{"compound": "methylated amorphous SiO2 (a model of SiOCH), with 2.8 Si-CH3 and 1.4 OH per nm²", "system": "reaction O-H* + SiH3(NSi2H6) → O-SiH2(NSi2H6)* + H2, 1.45 nm² cell, gas at 10 Pa", "method": "transition-state theory on optB88-vdW//r2SCAN+rVV10", "remark": "r2SCAN+rVV10 missed its lab check on sticking probabilities; one patch of a glass that a learned potential made; the slab may have a lower form; with estimated vibrations", "log10 k_fwd (k_fwd in s⁻¹, adsorbed reactant) at 250 °C": -1.9}
{"compound": "amorphous Si3N4 with 4.3 NH2 and 4.3 NH per nm², carrying the product of N-H* + Ru(C6H6)(chd) → N-Ru(C6H6)(chd·H)*", "system": "reaction Ru(C6H6)(chd·H)* + H2 → RuH(C6H6)* + chd·H2, supercell area 1.16 nm², p_gas = 10 Pa", "method": "transition-state theory on optB88-vdW//r2SCAN+rVV10", "remark": "not checked against measurements; a lower path may exist; a spin crossing wasn't calculated; its edge-sharing tetrahedra may be unusually reactive; one patch of a glass that a learned potential made; the precursor's own reaction is doubtful; the slab has a lower form; with estimated vibrations", "log10 k_fwd (k_fwd in s⁻¹, adsorbed reactant) at 250 °C": 6.5}
{"compound": "amorphous HfO2 with 6.7 OH/nm²", "system": "reaction Hf(NMe2)4 → HfC8H24N4(H)* (in which the surface's O-H bond parts, with what it took from the surface in brackets; Hf(NMe2)4 = tetrakis(dimethylamido)hafnium) at a full inhibitor layer of pivalic acid (bound by tBuCOOH + OH* → C5H9O2* + H2O; 3.3 per nm²), less one molecule per cell,, supercell area 1.19 nm², p_gas = 10 Pa", "method": "transition-state theory on HSE06-D3(BJ)//r2SCAN+rVV10", "remark": "not checked against measurements; an unconfirmed saddle; one patch of a glass that a learned potential made; with estimated vibrations", "log10 k_fwd (k_fwd in s⁻¹, adsorbed reactant) at 250 °C": 2.1}
{"compound": "amorphous Al2O3 with 7.2 OH/nm²", "system": "reaction MoCl5 → MoCl4* + Cl* at a full inhibitor layer of methanesulfonic acid (bound by MeSO3H + OH* → CH3SO3* + H2O; 3.6 per nm²), supercell area 1.11 nm², p_gas = 10 Pa", "method": "transition-state theory on optB88-vdW//r2SCAN+rVV10", "remark": "not checked against measurements; one patch of a glass that a learned potential made; the slab has a lower form; with estimated vibrations", "log10 k_fwd (k_fwd in s⁻¹, adsorbed reactant) at 400 °C": -6.8}
{"compound": "clean Ru(0001) surface", "system": "reaction MoO2Cl2 → MoO2Cl2* (between the inhibitors) at a full inhibitor layer of ethanol (bound by EtOH → C2H5O* + ½ H2; 5.7 per nm²), less one molecule per cell,, supercell area 1.57 nm², p_gas = 10 Pa", "method": "transition-state theory on rev-vdW-DF2//r2SCAN+rVV10", "remark": "not checked against measurements; from a constrained structure, not a true saddle; the adsorbed precursor is ionized, so this holds only at about one per cell; the inhibitors move aside, over an unknown barrier; the top may be a constrained point on the way into the layer; with estimated vibrations", "log10 k_fwd (k_fwd in s⁻¹, adsorbed reactant) at 400 °C": 11.6}